Simulation summary

An O atom (of a hydroxyl; neighbours Ga at 1.88 Å (which has 4 O), In at 2.14 Å (5 O); H at 1.002 Å; 1.0 Å from the defect) at interstitial H (charge -1; as a hydroxyl; nearest metals Ga at 2.4 Å, Zn at 2.7 Å, In at 2.7 Å, In at 2.9 Å and Ga at 2.9 Å) in low-density amorphous InGaZnO4 (4.75 g/cm³) was studied in HSE06 ΔSCF on r²SCAN geometries (remark: a learned potential made the glass; it may ionize in a larger cell; metals trap two of the electrons, and in HSE06 such forms are almost never as stable as charge +1; without the cell's charged background, about 0.2 eV higher per unit of positive charge), where its O 1s binding energy relative to the average for oxygen in the defect-free film equals 0.65 eV.